Simulation summary

Sc4Zr3TiIn4 (#12) / PET-OMat-S (machine-learned potential) / transverse speed of sound in a polycrystal 2.574 km/s / elastic Debye temperature 303.6 K